We ran r2SCAN+rVV10//rev-vdW-DF2 on the reaction MoCp(CO)2(NO)* → MoCp(CO)2* + NO* on Mo(110) precovered with 11.4 H per nm² (1.75 nm² of surface per periodic cell) (remark: the same calculation in rev-vdW-DF2 missed its lab check on clean surfaces' barriers; only an estimate, as no saddle converged) and found that its energy of the transition state relative to the gas-phase reactant is -5.33 eV and its energy of the transition state less that on the clean surface, both relative to the gas is 0.93 eV.
We ran RPBE//rev-vdW-DF2 on the decomposition of chemisorbed or physisorbed SiCl₂I₂ to surface-bound SiCl₂I and I on Co/Si-terminated CoSi(100) and found that its energy of the transition state relative to the gas-phase reactant is -0.07 eV.
We ran optB88-vdW//rev-vdW-DF2 on the bond-breaking step C₂H₄* → CH₂CH* + hydrogen adatom on iridium (111) with a preadsorbed CH₃C density of 3.9 nm⁻² (1.03 nm² of surface per periodic cell) (remark: the same calculation in rev-vdW-DF2 missed its lab check on clean surfaces' barriers; any barrier to entering the layer is left out) and found that its energy of the transition state relative to the gas-phase reactant is -0.53 eV.
We ran RPBE//rev-vdW-DF2 on the reaction Ru(acac)3* → Ru(acac)2* + acac* on Ru(0001) precovered with 0.6 acac per nm² (1.59 nm² cell, acac: acetylacetonate) (remark: the barrier may be too high, as the path starts above the reactants' lowest state; any barrier to entering the layer is left out; DFT didn't follow the whole path) and found that its energy of the transition state relative to the gas-phase reactant is 1.72 eV.
When the reaction Rh(acac)3* → Rh(CH3C(O)CHC(CH2)O)(acac)2* + H* on Rh(111) precovered with 5.1 H per nm² (1.57 nm² cell, acac: acetylacetonate) is calculated with RPBE//rev-vdW-DF2 (remark: any barrier to entering the layer is left out), the energy of the transition state relative to the gas-phase reactant is 2.29 eV.
We ran optB88-vdW//rev-vdW-DF2 on Al(C₂H₅)₃(ads) → Al(C₂H₅)₂(ads) + C₂H₅(ads) on θ-CuAl₂(001) (Al termination, acetylacetonate precoverage 1.1 nm⁻²) (1.83 nm² cell, acac: acetylacetonate) (remark: the same calculation in rev-vdW-DF2 missed its lab check on clean surfaces' barriers) and found that its energy of the transition state relative to the gas-phase reactant is -1.30 eV.
When the reaction Co(iPr-amd)2* → Co(iPr-amd)* + iPr-amd* on Al/Co-terminated CoAl(110) (iPr-amd: N,N'-diisopropylacetamidinate) is calculated with optB88-vdW//rev-vdW-DF2 (remark: the same calculation in rev-vdW-DF2 missed its lab check; the saddle has no imaginary mode on a rigid slab; the program warned about an electronic state; DFT didn't follow the whole path), the energy of the transition state relative to the gas-phase reactant is -2.15 eV.
When the reaction Ni(iPr-amd)2* → Ni(CH3CH(CH2)NC(CH3)NCH(CH3)CH3)(iPr-amd)* + H* on Al/Ni-terminated NiAl(110) precovered with 0.6 iPr-amd per nm² (1.64 nm² cell, iPr-amd: N,N'-diisopropylacetamidinate) is calculated with optB88-vdW//rev-vdW-DF2 (remark: the same calculation in rev-vdW-DF2 missed its lab check on clean surfaces' barriers), the energy of the transition state relative to the gas-phase reactant is -0.97 eV.
When Me-amd* + SiI₃* formation from SiI₃N(C(CH₃)(NCH₃))(CH₃)* on (111)-oriented, Si-terminated CoSi₂ (Me-amd: N,N'-dimethylacetamidinate) is calculated with r2SCAN+rVV10//rev-vdW-DF2 (remark: the same calculation in rev-vdW-DF2 missed its lab check; only an estimate, as no saddle converged), the energy of the transition state relative to the gas-phase reactant is -0.27 eV.
When the reaction SiFI3* → SiFI2* + I* on Ru/Si-terminated CsCl-type RuSi(110) is calculated with RPBE//rev-vdW-DF2 (remark: the saddle is mainly another motion than the bond's breaking), the energy of the transition state relative to the gas-phase reactant is 0.44 eV.
We ran rev-vdW-DF2 on the decomposition of chemisorbed or physisorbed AlHI₂ to surface-bound AlHI and I on Al/Ir-terminated IrAl(110) (remark: this method missed its lab check; the barrier may be too low, as DFT didn't follow the whole path) and found that its energy of the transition state relative to the gas-phase reactant is -3.05 eV.
When acac transfer from adsorbed Al(acac)(CH₃)₂ to the Al/Rh-terminated RhAl(110) surface to leave adsorbed Al(CH₃)₂ (acac: acetylacetonate) is calculated with RPBE//rev-vdW-DF2 (remark: only an estimate, as no saddle converged), the energy of the transition state relative to the gas-phase reactant is 1.57 eV.